crystal & symmetry & method & remark & result \\
\hline
ordered GeAs0.5P0.5 & I41md & HSE & - & B_0 79 GPa \\
MnAlPb & I4mm & HSE & doubtful: it relaxed to a cell whose proportions differ from the given one's by over 8% & calculated band gap 0.00 eV \\
Li2TiF6 & P-31m & GGA-PBEsol & doubtful & conduction-band effective mass 9.06 m_0 \\
Cu3Ir & I4/mmm & r²SCAN+rVV10 & - & formation enthalpy 0.15 eV atom⁻¹ \\